Simulation summary

| Compound | Space group | Method | Result |
|---|---|---|---|
| CuGe$_{2}$As$_{3}$ | Imm2, orthorhombic | r²SCAN | plasma energy 1.85 eV; square root of the mean-square Fermi velocity 5.87 ×10⁵ m/s; resistivity–mean free path product (ρλ) 88.1 ×10⁻¹⁶ Ω m²; smallest principal plasma frequency 1.06 eV; highest plasma frequency ω$_{p}$ in any direction 2.53 eV; electrical resistivity times electron mean free path (ρ·λ) for transport along the best axis 49.0 ×10⁻¹⁶ Ω m² |
| La$_{2}$Pt$_{4}$CuSi$_{3}$ | P$\bar{4}$m2, tetragonal | r²SCAN | plasma energy 4.27 eV; square root of the mean-square Fermi velocity 5.85 ×10⁵ m/s; resistivity–mean free path product (ρλ) 16.3 ×10⁻¹⁶ Ω m²; smallest principal plasma frequency 2.52 eV; highest plasma frequency ω$_{p}$ in any direction 4.91 eV; electrical resistivity times electron mean free path (ρ·λ) for transport along the best axis 12.1 ×10⁻¹⁶ Ω m² |
| BaSrSn$_{6}$ | R$\bar{3}$m, rhombohedral | r²SCAN | plasma energy 3.50 eV; square root of the mean-square Fermi velocity 5.44 ×10⁵ m/s; resistivity–mean free path product (ρλ) 24.5 ×10⁻¹⁶ Ω m²; smallest principal plasma frequency 2.90 eV; highest plasma frequency ω$_{p}$ in any direction 4.46 eV; electrical resistivity times electron mean free path (ρ·λ) for transport along the best axis 17.7 ×10⁻¹⁶ Ω m² |
| Sr2Pd6GeSb | C2/m | r²SCAN | plasma energy 3.03 eV; square root of the mean-square Fermi velocity 4.40 ×10⁵ m/s; resistivity–mean free path product (ρλ) 25.2 ×10⁻¹⁶ Ω m²; smallest principal plasma frequency 2.45 eV; highest plasma frequency ω$_{p}$ in any direction 3.35 eV; electrical resistivity times electron mean free path (ρ·λ) for transport along the best axis 20.1 ×10⁻¹⁶ Ω m² |
| Ni6RhGe | C2/m | r²SCAN | plasma energy 4.49 eV; square root of the mean-square Fermi velocity 2.88 ×10⁵ m/s; resistivity–mean free path product (ρλ) 9.66 ×10⁻¹⁶ Ω m²; smallest principal plasma frequency 4.11 eV; highest plasma frequency ω$_{p}$ in any direction 4.71 eV; electrical resistivity times electron mean free path (ρ·λ) for transport along the best axis 8.89 ×10⁻¹⁶ Ω m² |
| Mg$_{3}$Ni$_{2}$Zn | Fd$\bar{3}$m, cubic | r²SCAN | plasma energy 3.88 eV; square root of the mean-square Fermi velocity 3.65 ×10⁵ m/s; resistivity–mean free path product (ρλ) 13.1 ×10⁻¹⁶ Ω m² |
| Cr9Ru4 | R-3m | r²SCAN | plasma energy 2.66 eV; square root of the mean-square Fermi velocity 2.11 ×10⁵ m/s; resistivity–mean free path product (ρλ) 16.4 ×10⁻¹⁶ Ω m²; smallest principal plasma frequency 1.42 eV; highest plasma frequency ω$_{p}$ in any direction 3.10 eV; electrical resistivity times electron mean free path (ρ·λ) for transport along the best axis 12.4 ×10⁻¹⁶ Ω m² |
| RuRhGaSn | F$\bar{4}$3m, cubic | r²SCAN | plasma energy 4.33 eV; square root of the mean-square Fermi velocity 5.61 ×10⁵ m/s; resistivity–mean free path product (ρλ) 18.5 ×10⁻¹⁶ Ω m² |
| TiNi12Zn3 | P4/mmm | r²SCAN | plasma energy 3.54 eV; square root of the mean-square Fermi velocity 2.86 ×10⁵ m/s; resistivity–mean free path product (ρλ) 13.6 ×10⁻¹⁶ Ω m²; smallest principal plasma frequency 2.45 eV; highest plasma frequency ω$_{p}$ in any direction 3.97 eV; electrical resistivity times electron mean free path (ρ·λ) for transport along the best axis 10.7 ×10⁻¹⁶ Ω m² |
| Mn$_{3}$Pd$_{3}$Au$_{2}$ | Pmmm, orthorhombic | r²SCAN | plasma energy 3.72 eV; square root of the mean-square Fermi velocity 6.25 ×10⁵ m/s; resistivity–mean free path product (ρλ) 24.3 ×10⁻¹⁶ Ω m²; smallest principal plasma frequency 2.98 eV; highest plasma frequency ω$_{p}$ in any direction 4.05 eV; electrical resistivity times electron mean free path (ρ·λ) for transport along the best axis 20.3 ×10⁻¹⁶ Ω m² |
| Ni$_{3}$Rh$_{2}$Ga$_{8}$ | Cmmm, orthorhombic | r²SCAN | plasma energy 4.70 eV; square root of the mean-square Fermi velocity 5.23 ×10⁵ m/s; resistivity–mean free path product (ρλ) 13.2 ×10⁻¹⁶ Ω m²; smallest principal plasma frequency 4.07 eV; highest plasma frequency ω$_{p}$ in any direction 5.57 eV; electrical resistivity times electron mean free path (ρ·λ) for transport along the best axis 9.56 ×10⁻¹⁶ Ω m² |
| Ta$_{4}$Nb$_{3}$Rh | P4/mmm, tetragonal | r²SCAN | plasma energy 5.81 eV; square root of the mean-square Fermi velocity 4.72 ×10⁵ m/s; resistivity–mean free path product (ρλ) 7.45 ×10⁻¹⁶ Ω m²; smallest principal plasma frequency 4.43 eV; highest plasma frequency ω$_{p}$ in any direction 6.39 eV; electrical resistivity times electron mean free path (ρ·λ) for transport along the best axis 6.16 ×10⁻¹⁶ Ω m² |
| Hf$_{2}$ZrSnN | Cmcm, orthorhombic | r²SCAN | plasma energy 3.53 eV; square root of the mean-square Fermi velocity 4.39 ×10⁵ m/s; resistivity–mean free path product (ρλ) 18.3 ×10⁻¹⁶ Ω m²; smallest principal plasma frequency 2.26 eV; highest plasma frequency ω$_{p}$ in any direction 4.89 eV; electrical resistivity times electron mean free path (ρ·λ) for transport along the best axis 9.98 ×10⁻¹⁶ Ω m² |
| La3Ir4Ga2 | C2/m | r²SCAN | plasma energy 3.29 eV; square root of the mean-square Fermi velocity 3.92 ×10⁵ m/s; resistivity–mean free path product (ρλ) 19.1 ×10⁻¹⁶ Ω m²; smallest principal plasma frequency 2.22 eV; highest plasma frequency ω$_{p}$ in any direction 4.10 eV; electrical resistivity times electron mean free path (ρ·λ) for transport along the best axis 13.7 ×10⁻¹⁶ Ω m² |
| Mg$_{4}$HfPt$_{15}$ | P4/mmm, tetragonal | r²SCAN | plasma energy 4.77 eV; square root of the mean-square Fermi velocity 4.06 ×10⁵ m/s; resistivity–mean free path product (ρλ) 9.93 ×10⁻¹⁶ Ω m²; smallest principal plasma frequency 3.79 eV; highest plasma frequency ω$_{p}$ in any direction 5.19 eV; electrical resistivity times electron mean free path (ρ·λ) for transport along the best axis 8.28 ×10⁻¹⁶ Ω m² |
| CoAl$_{3}$ | P6$_{3}$/mmc, hexagonal | r²SCAN | plasma energy 3.70 eV; square root of the mean-square Fermi velocity 6.51 ×10⁵ m/s; resistivity–mean free path product (ρλ) 24.5 ×10⁻¹⁶ Ω m²; smallest principal plasma frequency 3.51 eV; highest plasma frequency ω$_{p}$ in any direction 3.79 eV; electrical resistivity times electron mean free path (ρ·λ) for transport along the best axis 24.5 ×10⁻¹⁶ Ω m² |
| La3Ag2In4 | C2/m | r²SCAN | plasma energy 2.22 eV; square root of the mean-square Fermi velocity 3.11 ×10⁵ m/s; resistivity–mean free path product (ρλ) 33.5 ×10⁻¹⁶ Ω m²; smallest principal plasma frequency 2.09 eV; highest plasma frequency ω$_{p}$ in any direction 2.43 eV; electrical resistivity times electron mean free path (ρ·λ) for transport along the best axis 26.5 ×10⁻¹⁶ Ω m² |
| BaCu3Pd4O12 | Im-3 | r²SCAN+U | plasma energy 0.91 eV; square root of the mean-square Fermi velocity 1.32 ×10⁵ m/s; resistivity–mean free path product (ρλ) 102 ×10⁻¹⁶ Ω m²; spin polarisation of the current 71 % |
| half-Heusler YbPtSb | - | r²SCAN | plasma energy 2.53 eV; square root of the mean-square Fermi velocity 1.58 ×10⁵ m/s; resistivity–mean free path product (ρλ) 23.0 ×10⁻¹⁶ Ω m² |
| HfZrPdZn | P4mm | r²SCAN | plasma energy 3.39 eV; square root of the mean-square Fermi velocity 3.45 ×10⁵ m/s; resistivity–mean free path product (ρλ) 16.3 ×10⁻¹⁶ Ω m²; smallest principal plasma frequency 3.05 eV; highest plasma frequency ω$_{p}$ in any direction 3.55 eV; electrical resistivity times electron mean free path (ρ·λ) for transport along the best axis 15.2 ×10⁻¹⁶ Ω m² |
| ScHf$_{3}$Pt$_{12}$ | P4/mmm, tetragonal | r²SCAN | plasma energy 2.97 eV; square root of the mean-square Fermi velocity 4.49 ×10⁵ m/s; resistivity–mean free path product (ρλ) 30.2 ×10⁻¹⁶ Ω m²; smallest principal plasma frequency 2.82 eV; highest plasma frequency ω$_{p}$ in any direction 3.04 eV; electrical resistivity times electron mean free path (ρ·λ) for transport along the best axis 29.7 ×10⁻¹⁶ Ω m² |
| Sc2NbFe9 | R-3m | r²SCAN | plasma energy 3.14 eV; square root of the mean-square Fermi velocity 3.22 ×10⁵ m/s; resistivity–mean free path product (ρλ) 17.3 ×10⁻¹⁶ Ω m²; smallest principal plasma frequency 2.83 eV; highest plasma frequency ω$_{p}$ in any direction 3.28 eV; electrical resistivity times electron mean free path (ρ·λ) for transport along the best axis 15.7 ×10⁻¹⁶ Ω m² |
| Sr$_{2}$Ag$_{3}$Al | Cm, monoclinic | r²SCAN | plasma energy 3.00 eV; square root of the mean-square Fermi velocity 3.76 ×10⁵ m/s; resistivity–mean free path product (ρλ) 22.8 ×10⁻¹⁶ Ω m²; smallest principal plasma frequency 2.39 eV; highest plasma frequency ω$_{p}$ in any direction 3.86 eV; electrical resistivity times electron mean free path (ρ·λ) for transport along the best axis 15.8 ×10⁻¹⁶ Ω m² |
| Y$_{4}$PTe$_{2}$Se | P2/m, monoclinic | r²SCAN+rVV10 | plasma energy 3.25 eV; square root of the mean-square Fermi velocity 5.39 ×10⁵ m/s; resistivity–mean free path product (ρλ) 26.5 ×10⁻¹⁶ Ω m²; smallest principal plasma frequency 2.39 eV; highest plasma frequency ω$_{p}$ in any direction 3.70 eV; electrical resistivity times electron mean free path (ρ·λ) for transport along the best axis 20.7 ×10⁻¹⁶ Ω m² |